V₂TaHfS₈ (P2/m) by PBEsol+DMFT => largest screened d-shell local moment in the paramagnetic phase 1.136 Bohr magnetons, highest instantaneous on-site magnetic moment of the d electrons 2.020 Bohr magnetons, mass enhancement m*/m 2.058
Li₈N₂Te (I4₁md), P atom occupying a N lattice site (P_N), site fraction 1/8 by DFT-PBEsol => substitution energy E_sub -0.23 eV
Al₄RuMo (Cmmm) by DFT-PBEsol => average volume per atom 14.4 Å³ per atom
Ru₂LaGeP (I4mm) by DFT-HSE06 (remark: doubtful: it includes the strain energy of another functional's geometry) => enthalpy of formation -1.08 eV per atom
beta-AlNi by DFT (LDA) => mean density of states in a window of roughly ±0.4 eV centred on EF 0.422 states/eV per atom
Al4CO4 (Cmc21), Nb substituting for Al (site 3 of 3), 6.25% Nb by DFT-HSE06 => computed widest gap in the density of states around EF 2.072 eV, computed ε(lowest unoccupied) − ε(highest occupied) 1.823 eV, total magnetization of the cell 2 Bohr magnetons
TlCuTe₂ (Fdd2) by CAM-B3LYP (remark: doubtful: the run may have ended in a false, metastable or unconverged electronic or spin state) => computed band gap 0.72 eV; vs lab value: TlCuTe2 (phase not stated): band gap 0.9 eV
Cu₂MgO₄ (Imma), neutral vacancy on the Cu sublattice (V_Cu) (4-fold site), supercell size: 28 atoms by DFT-r2SCAN => largest local magnetic moment (spin contribution) 0.702 Bohr magnetons
Al₂CoTi (P4/mmm), neutral Co-on-Ti antisite (Co_Ti), 32-site supercell, all Δμ = 0 relative to the elemental phases by DFT-PBEsol => energy of formation 0.69 eV
scheelite WCaO₄, Sc atom occupying a Ca lattice site (Sc_Ca), site fraction 1/8 by DFT (LDA) (remark: doubtful: it includes the strain energy of another functional's geometry) => substitution energy E_sub 0.70 eV
sanmartinite (WZnO₄), Si atom occupying an O lattice site (Si_O) (3-fold site), site fraction 1/16 by HISS => computed widest gap in the density of states around EF 2.481 eV, computed ε(lowest unoccupied) − ε(highest occupied) 2.481 eV
Rb2NiH4, (100) film, about 9 Å thick (on the ordered crystal's own axes), with Cl for the outermost H by DFT-PBEsol => ionisation energy 5.33 eV
Pd2GeSi (P4mm), (110) surface, 14.5 Å film by DFT-r2SCAN => specific surface energy 0.74 J/m²
In₄AgSbSe₈ (R3m), neutral vacancy on the Se sublattice (V_Se) (next to 3 In and 1 Sb), supercell size: 28 atoms by DFT-PBEsol => mean density of states in a window of roughly ±0.4 eV centred on EF 0.122 states/eV per atom
PdIrRu (P3m1), neutral vacancy on the Pd sublattice (V_Pd) (site 1 of 2), 54-site supercell, all Δμ = 0 relative to the elemental phases by DFT-r2SCAN => energy of formation 1.18 eV
ZrTiGeSi3 (C2221), neutral Zr-on-Si antisite (14-fold site), 36-atom cell, from the pure elements by DFT-HSE06 (remark: doubtful: it includes the strain energy of another functional's geometry) => energy of formation 0.94 eV
Pt₃Ti₃GeSi₂ (Imm2) by DFT-PBEsol => computed widest gap in the density of states around EF 0.902 eV, computed ε(lowest unoccupied) − ε(highest occupied) 0.902 eV
Zn₂Hg₃Te₅(100) slab (Imm2), 8.9 Å thin film by DFT-PBEsol => E_vac − E_CBM 4.02 eV
AlHg₂AgS₄(100) slab (I-42m), 11.5 Å thin film by DFT-HSE06 => average nearest-neighbor distance ⟨dNN⟩ 2.330 Å, geometric slab thickness excluding atomic radii 11.82 Å, smallest interatomic separation 2.221 Å
Pb₂HgSr₄ (R-3m) by DFT-r2SCAN => unit-cell parameter a 5.717 Å, c lattice constant 27.99 Å, ρ 6.070 g cm⁻³, average nearest-neighbor distance ⟨dNN⟩ 3.475 Å, smallest interatomic separation 3.465 Å
GaFrP (Immm) by PET-MAD-S 1.6 (machine-learned potential) (remark: without LO-TO splitting) => top zone-centre optical mode 345 1/cm
AlIn₅As₆ (P-1) by DFT-r2SCAN => unit-cell parameter a 3.957 Å, unit-cell parameter b 7.978 Å, c lattice constant 8.896 Å
Cs2AgVS4 (Fddd), (010) surface, 10.5 Å film by DFT-HSE06 => E_vac − E_CBM 3.30 eV
VTe₄ (P4/nbm), nanosheet, 1-layer-thick film by DFT (LDA) => E_vac − EF 5.22 eV
Sn₄SrSe₅ (C2/m), P atom occupying a Se lattice site (P_Se) (site 2 of 3), site fraction 1/15 by mBJ => computed ε(lowest unoccupied) − ε(highest occupied) 0.000 eV
Al₄Co₃(0001) slab (R-3m), 12.8 Å thin film by HSE03 => computed band gap 0.00 eV
half-Heusler TiRhSb (F-43m), (110) surface, 8.6 Å film by DFT-PBEsol => E_vac − E_CBM 4.14 eV
Mn2FePt2Ni7 (Cmmm), neutral Ni vacancy (next to 4 Mn, 4 Ni and 4 Pt), 24-atom cell by DFT-HSE06 => mean density of states in a window of roughly ±0.4 eV centred on EF 0.314 states/eV per atom, degree of spin polarisation around EF -28.77 %, total magnetization of the cell 34.72 Bohr magnetons, largest local magnetic moment (spin contribution) 4.110 Bohr magnetons
Pd₂LaSbP(100) slab (P4/nmm), 4.5 Å thin film by PET-OMat-S (machine-learned potential) => specific surface energy 0.72 J/m²
α-Ti (P63/mmc), (10-11) surface, 15.4 Å film by DFT-PBEsol => E_vac − EF 4.12 eV; vs lab value: Ti (P63/mmc): work function 4.3 eV (typical literature value)
PdNaKS₂ (Cmc2₁) by DFT-r2SCAN => electron effective mass 0.77 m0
Ba3As2Bi (P-62m) by DFT-r2SCAN => arithmetic mean of the Voigt and Reuss shear moduli 15.19 GPa, E_VRH 39.43 GPa, C11 53.61 GPa, C12 28.03 GPa, C13 19.20 GPa, C33 53.29 GPa